Calculated properties

DFT-r2SCAN run on NiPt2Au (P4/mmm), recoil-free γ-ray resonance absorption by gold-197 finished: QS(Au) = 0.00 mm/s, electric field gradient Vzz at Au = 0.046 ×10²¹ V/m², gold electric field gradient (EFG) asymmetry parameter = 0.00
r2SCAN+rVV10 with HSE06 band edges run on P-4m2 AlInAs2(001) [zincblende (100)] on Pnma SrHfO3(010) (remark: this method missed its lab check) finished: VBO (AlInAs2 relative to SrHfO3) = 2.70 eV, CBO (AlInAs2 relative to SrHfO3) = -1.65 eV
DFT-r2SCAN run on hexagonal InGaO3 finished: mass-specific heat capacity at room temperature = 0.416 J/(g K)
HSE06 with spin–orbit coupling run on Cu2CdSiSe2S2 (Fmm2) finished: intrinsic Seebeck coefficient along the a axis at 900 K = -565 μV/K, Seebeck coefficient Sb of the undoped material at 900 K = -791 μV/K, Seebeck tensor component Scc at 900 K without doping = -744 μV/K
r2SCAN with HSE06 band edges run on BaNb2O6 (Pbam), Nb vacancy finished: no. of unpaired e⁻ (charge -1) = 2
DFT-r2SCAN run on Dy on c-BN(110) finished: γ_int = 0.69 J/m²
r2SCAN+rVV10 run on Rb2HgBr (Cmcm) finished: electric field gradient Vzz at Hg = 15.3 ×10²¹ V/m², mercury electric field gradient (EFG) asymmetry parameter = 0.90, Hg NQCC (absolute value) = 143 MHz, highest zero-field quadrupole resonance frequency of the Hg nuclei = 80.5 MHz
DFT-HSE06 run on boron subarsenide (B6As) (R-3m), vacant boron site (Va_B), site 18h at 0.1 0.9 0.38 (remark: further charges may be stable) finished: (2+/1+) charge transition level above the VBM = 0.00 eV, (2+/1+) charge transition level below the CBM = 3.40 eV, (1+/0) charge transition level above the VBM = 1.33 eV, (1+/0) charge transition level below the CBM = 2.07 eV, (0/1−) charge transition level above the VBM = 1.96 eV, (0/1−) charge transition level below the CBM = 1.44 eV
r2SCAN with spin–orbit coupling run on La2Ti4O11 (C2/c), holes finished: peak thermoelectric power factor per relaxation time at room temperature = 12 ×10¹⁰ W/(m K² s), peak thermoelectric power factor per relaxation time at 600 K = 15 ×10¹⁰ W/(m K² s), peak thermoelectric power factor per relaxation time at 900 K = 16 ×10¹⁰ W/(m K² s)
r2SCAN with spin–orbit coupling run on BaSr2Fe2O6 (I4/mmm) finished: MCA constant = -0.44 MJ/m³, MCA energy = -0.22 meV per magnetic atom
r2SCAN with HSE06 band edges run on yttrium fluoride (YF3) (P6_3/m), substitutional titanium on the yttrium site (Ti_Y) (remark: further charges may be stable) finished: (1−/3−) charge transition level above the VBM = 10.03 eV, (1−/3−) charge transition level below the CBM = 0.40 eV
DFT-r2SCAN run on CaLaPt8B2 (P6/mmm) finished: electric field gradient Vzz at B = -0.33 ×10²¹ V/m², B NQCC (absolute value) = 0.327 MHz, highest zero-field quadrupole resonance frequency of the B nuclei = 0.164 MHz
DFT-r2SCAN run on Cu7Ag (Cmmm) finished: lowest-energy plasmon = 9.44 eV
r2SCAN+rVV10 and r2SCAN run on InSeF (C2/m) finished: m_pol (holes) = 1.6 m_e
r2SCAN with HSE06 band edges run on Ba4Nb2O9 (P6_3/m), substitutional chlorine on the oxygen site (Cl_O), site 12i at 0.11 0.36 0.61, in the growth that favours it most finished: defect formation energy at the valence band maximum (q = +1) = -2.07 eV, defect formation energy at the valence band maximum (q = 0) = 1.84 eV, defect formation energy at the valence band maximum (q = -1) = 6.12 eV
r2SCAN with HSE06's shift run on amorphous Sb6Te69S25 finished: computed optical band gap (Tauc) = 0.884 eV, refractive index at 1550 nm = 3.789
HSE06 with spin–orbit coupling run on copper palladium nitride (PdCu3N) (Pm-3m), negative charge carriers (e⁻) finished: S (900 K, doping 1e+18 cm⁻³) = -18 μV/K, S (900 K, doping 1e+19 cm⁻³) = -21 μV/K, S (900 K, doping 1e+20 cm⁻³) = -46 μV/K, S (900 K, doping 1e+21 cm⁻³) = -78 μV/K
r2SCAN with HSE06 band edges run on Sr4Bi2O9 (P21/c), Bi on Sr's site, site 4e at 0.16 0.0 0.67 (remark: further charges may be stable) finished: (3+/1+) charge transition level below the CBM = 0.71 eV
r2SCAN with spin–orbit coupling run on NbNiB2 (Pnma) (remark: The undoped crystal's own electrons and holes change the coefficient by 10 μV/K or more up to 10²¹ per cm³ at 300 K, up to 10²¹ at 600 K and up to 10²¹ at 900 K, and the second set's often at heavier doping and lower temperature too. Those values, of which some even have their sign reversed, hang on the overlap, and on giving electrons and holes the same relaxation time. r2SCAN can close a real gap) finished: intrinsic S at room temperature (DOS scattering model) = -1 μV/K, intrinsic S at T = 600 K (DOS scattering model) = -1 μV/K
r2SCAN+U run on MnCr2IrO8 (Cmmm) finished: electric field gradient Vzz at Ir = 15.4 ×10²¹ V/m², iridium electric field gradient (EFG) asymmetry parameter = 0.42, Ir NQCC (absolute value) = 304 MHz, highest zero-field quadrupole resonance frequency of the Ir nuclei = 157 MHz
DFT-r2SCAN run on CuZnGaSe3 (Cm) finished: one-dimensional rms displacement of Cu atoms at 0 K = 0.053 Å, one-dimensional rms displacement of Zn atoms at 0 K = 0.049 Å, one-dimensional rms displacement of Ga atoms at 0 K = 0.044 Å, one-dimensional rms displacement of Se atoms at 0 K = 0.042 Å
r2SCAN+rVV10 run on Cd (0001)/B2O3 (01−11) stack finished: interfacial spacing d = 2.86 Å
DFT-r2SCAN run on hexagonal YPdAl, neutral vacant yttrium site (Va_Y), Y-rich (remark: ends as Al on Y's site beside a vacancy of Al) finished: ΔM_tot = 0.0 Bohr magnetons
DFT-r2SCAN run on RhSbO4 (I4_1md) finished: m_pol (holes) = 4.3 m_e
r2SCAN with HSE06 band edges run on SnGeO4 (I41md), Sn vacancy, in the growth that favours it most finished: defect formation energy at the valence band maximum (q = +2) = 5.61 eV
DFT-r2SCAN run on ScCuAu (I4mm), recoil-free γ-ray resonance absorption by gold-197 finished: QS(Au) = -1.90 mm/s, electric field gradient Vzz at Au = -17.9 ×10²¹ V/m², gold electric field gradient (EFG) asymmetry parameter = 0.00
DFT-r2SCAN run on iridium monoboride (IrB) (P4/nmm), recoil-free γ-ray resonance absorption by iridium-193 finished: QS(Ir) = 0.25 mm/s, electric field gradient Vzz at Ir = 1.64 ×10²¹ V/m², iridium electric field gradient (EFG) asymmetry parameter = 0.00
r2SCAN+rVV10 run on CuS (0001) (P6_3/mmc) on Cu2GeTe3 (101) (Imm2) finished: separation work = 0.83 J/m², shortest interfacial contact distance = 2.35 Å
DFT-r2SCAN run on La3Au4Si4 (Immm), recoil-free γ-ray resonance absorption by gold-197 finished: QS(Au) = -1.44 mm/s, electric field gradient Vzz at Au = -12.6 ×10²¹ V/m², gold electric field gradient (EFG) asymmetry parameter = 0.71
r2SCAN with spin–orbit coupling run on Zr4Mn3Rh (Pmmm) finished: orbital contribution to the Rh magnetic moment with spins oriented along the c axis = 0.020 Bohr magnetons, Rh orbital moment for magnetization along the b axis = 0.019 Bohr magnetons
GW (G₀W₀@r2SCAN) run on InCrF6 (R-3) finished: CBM splitting between the two spin channels = 0.42 eV
r2SCAN with spin–orbit coupling run on MnH2Cl4 (C2/m) finished: Mn orbital moment for magnetization along the b axis = 0.004 Bohr magnetons, Mn orbital magnetic moment (spin quantization axis along [−0.58 0 1]) = 0.005 Bohr magnetons